ωB97M-V//ωB97X-D3(BJ) predicts that GaCl(NH3) → Ga(NH3) + Cl (gas phase) (remark: not checked against measurements) has a bond strength (BDE, 0 K) of 4.81 eV. B2GP-PLYP-D3(BJ)//ωB97X-D3(BJ) gives the gas-phase dissociative ionization e⁻ + MoMeF4 → MoF4⁺ + CH3 + 2 e⁻ (remark: not checked against measurements) a thermochemical threshold E_th(0 K) of 11.31 eV. DFT (PBEsol) gives a random distribution of zirconium vacancies in zirconium trialuminide (Al3Zr) (No. 139) (D023 phase, concentration of 23% on the Zr sublattice, or 5.8 per 100 total lattice sites) a N(E_F) of 0.34 states/(eV atom). PBEsol on HSE06 geometries predicts that a Si dangling bond (backed by two Si and one O) (charge +1; 1.1 Å into the Si from the interface; nearest its centre are Si at 0.0 Å, O at 1.6 Å and Si at 2.3 Å) in a stack of HfO2 on Si(001) (remark: atoms' shifts narrowly missed their lab check; one small model of the interface) has an initial-state Si 2p BE shift due to the defect for the atom with the higher of 2 distinct values 4.1 Å from its center of 0.32 eV, a defect-induced initial-state ΔE_B(O 1s) for one atom at a distance of 4.1 Å from the defect center of 0.25 eV and a defect-induced initial-state ΔE_B(Si 2p) for one atom at a distance of 4.2 Å from the defect center of 0.22 eV. harmonic transition-state theory on RPBE//rev-vdW-DF2 gives the reaction Ru(EtCp)(dmpd)* → Ru(dmpd)* + (EtCp)* on Ru(0001) (dmpd: 2,4-dimethylpentadienyl) (remark: an adsorbed state has a lower form, perhaps behind a barrier; a lower path, on which other bonds change too, may exist; DFT didn't follow the whole path; the saddle is mainly another motion than the bond's breaking; the reactant is unbound in this method, so this means little) a decadic logarithm of the forward rate coefficient in s⁻¹ at 200 °C of 0.5, a decadic logarithm of the forward rate coefficient in s⁻¹ at 300 °C of 2.5 and a decadic logarithm of the forward rate coefficient in s⁻¹ at 400 °C of 4.0. r2SCAN meta-GGA predicts that a free-standing 0.77 nm thick (100) film of NiSi (Pnma) (12 atomic layers, both faces Si-terminated and cut 0.87 Å above the next Ni layer, with 5.4 Cl atoms/nm² adsorbed in an ordered layer on the top face, 300 K, current along [001]) (remark: not checked against measurements) has a Sharvin conductance per width G_Sh/W at a Fermi-level offset of -0.2 eV of 3.53 G₀/nm, a Sharvin conductance per width G_Sh/W at a Fermi-level offset of -0.1 eV of 3.32 G₀/nm, a Sharvin conductance per width G_Sh/W at a Fermi-level offset of +0.1 eV of 3.68 G₀/nm and a Sharvin conductance per width G_Sh/W at a Fermi-level offset of +0.2 eV of 3.52 G₀/nm. r2SCAN meta-GGA gives the Ti_Al + N_i defect complex in aluminium (Al) (No. 225) (108-site supercell, pair separation 3.51 Å, 2 common host neighbors, N coordinated by 4 Al) a relaxation volume difference ΔΩ_rel (pair minus sum of isolated defects) of 0.8 Å3, a maximum displacement d_max of the host atoms of 0.20 Å, a Bader charge on Ti of 0.89 e, a shortest titanium-aluminum distance of 2.76 Å, a Ti off-site displacement of 0.10 Å and a Bader charge on N of -2.46 e. PBEsol + Boltzmann transport predicts that Pmmn Cu3Al(100) with a flat, clean surface (primitive surface cell, with the a axis shorter than b) (remark: the same calculation in r2SCAN missed its lab check on pure metals) has a surface diffuseness 1 − p (0 = fully specular) of 0.111, an excess resistivity × film thickness per surface, thick-film limit, mean over current directions of 1.78 μΩ cm nm, a thickness-normalized surface resistivity contribution, Δρ·t per surface, thick film, [001] current direction of 1.40 μΩ cm nm, a thickness-normalized surface resistivity contribution, Δρ·t per surface, thick film, [010] current direction of 2.17 μΩ cm nm, a surface diffuseness 1 − p of the unrelaxed structure (0 = fully specular) of 0.107 and a Δρ·d per surface, thick-film limit, p = 0 of 16.14 μΩ cm nm. optB88-vdW//r²SCAN+rVV10 gives (cyclopentadienyl)tris(dimethylamido)hafnium adsorbed on a full inhibitor layer of pyrrole (bound by pyrrole + OH* → C4H4N* + H2O; 3.3 per nm²), less one molecule per cell, on amorphous HfO2 with 6.7×10¹⁴ OH/cm² (1.19 nm² periodic slab model) (remark: not checked against measurements; one patch of a glass that a learned potential made) a ΔE_ads for the molecularly adsorbed state (negative = stable) of -1.65 eV. LAK on r²SCAN geometries predicts that a Ga atom (neighbours O at 1.81, 1.83 and 1.86 Å; nearest metal Zn at 2.82 Å; 1.77 Å from the defect) with the most spin in its sphere at an O vacancy (charge +1; the missing O was bonded to 2 Ga and 1 Zn; nearest metals Ga at 1.8 Å, Ga at 1.8 Å, Zn at 2.1 Å, Ga at 2.9 Å and Zn at 3.5 Å) in amorphous indium gallium zinc oxide with an atomic ratio of In:Ga:Zn = 1:3:2 (remark: a learned potential made the glass; this form is never the stable one in HSE06) has a l = 0 component of the spin population in the atom's PAW augmentation sphere of 0.050 electrons, a p spin population ρ_p inside the atom's PAW sphere of 0.075 electrons and a d-projected spin population within the atomic PAW sphere of 0.009 electrons. optB86b-vdW on r²SCAN geometries predicts that substitutional Ru on the W site (Ru_W) in tungsten silicide (WSi2) (No. 139) (chemical potentials bounded by the elemental phases or spontaneous vacancy formation, competing compounds not considered) (remark: not checked against measurements; may not be converged with the cell's size) has a solution energy of Ru under W-rich conditions, relative to bulk Ru of 0.42 eV and a solution energy of Ru under Si-rich conditions, relative to bulk Ru of -0.50 eV. ωB97M-V//ωB97X-D3(BJ) gives the gas-phase dissociation CH3CO → CO + CH3 (parent molecule: acetyl radical) (remark: not checked against measurements) a bond strength (BDE, 0 K) of 0.45 eV. PBE0-D3(BJ)//ωB97X-D3(BJ) gives the gas-phase dissociative ionization e⁻ + SnCl3(OMe) → SnCl2(OMe)⁺ + Cl + 2 e⁻ (remark: not checked against measurements) a thermochemical threshold E_th(0 K) of 11.85 eV. scalar-relativistic ωB97M-V gives an isolated pair of neutral Mn and Cu atoms (lowest electronic state found, relative to the separate atoms) (remark: not checked against measurements) an interaction energy at a separation of 2 Å of -0.089 eV and an interaction energy at a separation of 2.2 Å of -0.729 eV. optB88-vdW//rev-vdW-DF2 predicts that the TiSi(210) surface reaction SiI3CH3* → SiI2CH3* + I* (Si-terminated slab, cell edges b < c < a) (remark: the same calculation in rev-vdW-DF2 missed its lab check; the saddle is mainly another motion than the bond's breaking; the top lies below the separated reactants or products) has a TS energy vs. gas-phase reactant of -2.02 eV. harmonic transition-state theory on rev-vdW-DF2 gives the reaction SiHBr* → SiH* + Br* on Mo(321) (remark: this method missed its lab check on barriers; no saddle, as the path falls straight to the products) a decadic logarithm of the forward rate coefficient in s⁻¹ at 200 °C of 11.2, a decadic logarithm of the forward rate coefficient in s⁻¹ at 300 °C of 11.3, a decadic logarithm of the forward rate coefficient in s⁻¹ at 400 °C of 11.4 and a common logarithm of the rate constant of the back reaction in s⁻¹ per site, at 300 °C and unit coverages of 1.0. HSE06 + transition-state theory with a kT/h prefactor gives an Si2=N• dangling bond near the Si3N4/Si(001) interface (4.4 Å into the amorphous Si3N4 from interface 1, total charge 0, reaction: N• + H2 → N-H + H) (remark: one path at one site in one model; the products have a lower arrangement; not checked against measurements) a log10 of the ZPE-corrected reverse rate constant in s⁻¹ at 125 °C of 7.3 and a log10 of the ZPE-corrected reverse rate constant in s⁻¹ at 400 °C of 9.8. r²SCAN+rVV10 predicts that Sn(NMe2)4 adsorbed on W(110), with half a layer of O in threefold hollows (2×1) (adsorbed as the whole molecule, 0.88 per square nanometre) (remark: at best metastable, as a reacted form is lower in r2SCAN+rVV10) has a Bader net charge on the adsorbed molecule or its fragments of 0.22 e and a ΔWF on adsorption of -1.30 eV. PBEsol + Boltzmann transport with a constant mean free path predicts that Hf3Cu4Si2 (P-62m) (r2SCAN structure) (remark: the same calculation in r2SCAN missed its lab check; the mean Hall coefficient's sign depends on the scattering that is assumed) has a 295 K Hall concentration (unsigned, from the mean Hall coefficient) of 2.11 ×10²² cm⁻³ and a Hall mobility at 295 K divided by the mean free path in nm of 1.07 cm² V⁻¹ s⁻¹. PBE0-D3(BJ)//ωB97X-D3(BJ) predicts that e + Ni(CO)2(PF3) → CO + Ni(CO)(PF3)+ + 2e (dissociative ionization, gas phase) (remark: not checked against measurements; the double hybrid and the other functionals disagree) has a thermochemical threshold E_th(0 K) of 8.96 eV. BEEF-vdW on rev-vdW-DF2 geometries predicts that an ordered monolayer of the alkene C8H7F9 (Si-H* + R-CH=CH2 → Si-CH2CH2R*, R = 1H,1H,2H,2H-perfluorohexyl) on Si(100)-(2×1), with one H on each dimer atom (3.38 molecules per nm², 2 per cell) (remark: this kind of calculation missed its lab check; such changes were mostly too negative) has a work function change upon coating (vacuum level shift, no band bending) of 0.59 eV. r²SCAN with a full core hole gives an O atom (neighbours Ga at 1.89 Å (which has 4 O), Ga at 2.11 Å (5 O), In at 2.16 Å (5 O), Zn at 2.17 Å (4 O); 1.68 Å from the defect) at an O vacancy (charge +2; the missing O was bonded to 1 In, 1 Ga and 1 Zn; nearest metals Zn at 2.0 Å, Ga at 2.5 Å, In at 2.5 Å, Zn at 3.2 Å and Ga at 3.6 Å) in amorphous indium gallium zinc oxide with an atomic ratio of In:Ga:Zn = 4:2:3 (spectrum broadened by 1 eV, photon energies calibrated using the experimental ZnO peak) (remark: not checked against measurements; a learned potential made the glass) an O K-edge XAS peak cross-section (1st of 2 peaks) of 1.60 Mb and a σ_abs at O K-edge peak 2 of 2 of 0.82 Mb. rev-vdW-DF2 predicts that CH3CHC(ads) → CH2CHC(ads) + H(ads) on Al-terminated Al3Ta(110) has a breaking C-H bond distance at the TS of 1.79 Å, a ν_imag of the transition state (magnitude, slab frozen) of 766 cm-1, a net atomic Bader charges summed over the adsorbate in the transition state of -2.18 e and a zero-point energy contribution to the forward activation barrier of -0.19 eV. DFT (PBEsol) predicts that an O vacancy in a stack of orthorhombic Hf0.5Zr0.5O2 between W(001) electrodes (2.0 Å from the outermost atomic plane of the electrode at interface 1, coordinated by 2 Hf and 1 W, 7.5×10¹³ cm⁻²) (remark: one site in one model) has a Bader electron transfer from the defect to the electrode of 0.72. rev-vdW-DF2 gives the reaction Al(C2H5)3Cl* + TiCl3* → Al(C2H5)2Cl* + Ti(C2H5)Cl3* on Al-terminated Al3Ti(110) (remark: this method puts whole depositions too far uphill) a reaction energy relative to isolated adsorbed species, without coadsorbate interactions of -0.67 eV. LC-ωPBE predicts that a Si dangling bond (backed by two Si and one O) near the interface of Al2O3 on Si(001) (0.6 Å into the Si from interface 2, the lower (001) face of Si against Al2O3, total charge 0, reaction: Si• + H2 → Si-H + H) (remark: one path at one site in one model; the released atom ends up bonded, not free; the same calculation in HSE06 missed its lab check) has an initial-state energy, E_IS, with the lone neutral dangling bond and H2 in the gas phase as the energy zero of 0.12 eV, a relative energy of the transition state (zero: separated neutral dangling bond and H2 gas molecule) of 1.05 eV and a ΔE of reaction, isolated reactants to isolated products of 0.91 eV. r²SCAN+rVV10 predicts that single Zn atom on freestanding monolayer h-BN with a divacancy (remark: this method missed its lab check) has a binding energy at the global-minimum site with respect to the free atom, positive if bound of 5.67 eV, a most favorable site energy measured from bulk zinc of -3.98 eV and an energy at the most stable site relative to an adatom on the pristine sheet of -5.53 eV. BEEF-vdW on rescaled rev-vdW-DF2 geometries predicts that a single Zn impurity on a lattice site in the uppermost plane of the stepped (211) surface of Ir (remark: the same calculation in rev-vdW-DF2 missed its lab check on pure metals) has a formation energy of substitutional Zn on the Ir site (referenced to the elemental solids) of -1.29 eV and a segregation energy E_seg with respect to the same type of site at a depth of 4.6 Å (negative if this site is favoured) of -1.37 eV. r2SCAN meta-GGA predicts that substitutional C on the O site paired with substitutional S on the O site (C_O–S_O) in α-quartz silicon dioxide (No. 154) (q = 0) (remark: such values missed their lab check) has an oxygen 1s initial-state core-level shift (CLS) in binding energy with respect to the pristine crystal, for the one atom with the lower value among 2 inequivalent types 2.7 Å from the center of the defect of -0.23 eV, an initial-state O 1s core-level binding energy shift relative to the pristine crystal for an atom 2.7 Å from the defect center (higher value of 2 inequivalent site types at that distance) of 0.06 eV, an initial-state O 1s core-level shift ΔE_B with respect to the perfect crystal for the atom at 2.9 Å from the defect centre of -0.39 eV, an initial-state O 1s core-level shift ΔE_B with respect to the perfect crystal for the atom at 3.0 Å from the defect centre of -0.36 eV, an initial-state O 1s core-level shift ΔE_B with respect to the perfect crystal for the atom at 3.1 Å from the defect centre of -0.26 eV and an initial-state O 1s core-level shift ΔE_B with respect to the perfect crystal for the atom at 3.2 Å from the defect centre of -0.13 eV. r²SCAN+rVV10 gives the reaction Cu(TMEDA)* + I* → Cu vacancy + CuI(TMEDA)(g) (TMEDA = tetramethylethylenediamine) at a top Cu atom (originally bonded to 3 I) on (110) CuI surface (in-plane supercell area: 1.52 nm2) (remark: not checked against measurements; includes a rearrangement of the surface; the vacancy's form may be peculiar to r2SCAN+rVV10) an energy change on desorption of the etch product of 2.76 eV. r²SCAN+rVV10 predicts that polar orthorhombic (Pca21) ZrO2 with Ba on 3.12% of the cation sites and compensating vacancies on 1.56% of the O sites ((111) film at +2% biaxial strain, one quasi-random Zr31BaO63 cell, uniform polarization reversal with oxygen crossing the cation planes, through Pbcm) has a mean anion displacement relative to the cations of 0.740 Å and an average effective charge carried by an anion during switching of -2.03 e. B2GP-PLYP-D3(BJ)//ωB97X-D3(BJ) predicts that the gas-phase ion-pair formation e⁻ + SiCpCl2 → SiCl2⁻ + Cp⁺ + e⁻ (remark: not checked against measurements) has a thermochemical threshold E_th(0 K) of 8.39 eV.